{"formula": "MgZnO2 (Pmc21) with Ce on 6.25% of the Zn sites (1.3×10²¹ cm⁻³)", "case": "ordered alloy, periodic array of neutral dopants, at the undoped r2SCAN lattice, no spin-orbit coupling", "xc": "LAK on r2SCAN geometries", "remark": "not checked against measurements", "mean energy of the third-lowest majority-spin Ce f level in the conduction band (above the valence band edge) [eV]": 5.54, "bottom of the third-lowest majority-spin Ce f level in the conduction band (above the valence band edge) [eV]": 5.37, "top of the third-lowest majority-spin Ce f level in the conduction band (above the valence band edge) [eV]": 5.79, "filling of the third-lowest majority-spin Ce f level in the conduction band [%]": 0.0, "share on Ce of the third-lowest majority-spin Ce f level in the conduction band [%]": 86}